tetragonal BaNb₄O₆ (001) on a cubic ZnSe (110) substrate; r2SCAN+rVV10 with HSE06 band edges (remark: this method failed a lab check: a barrier's change between two metals on one substrate); φBn: 0.76 eV; φBp: 1.58 eV
Ta2AlC on 6H-SiC(0001); r2SCAN with HSE06 band edges (remark: this method failed its lab check); φBn: 0.09 eV; φBp: 2.82 eV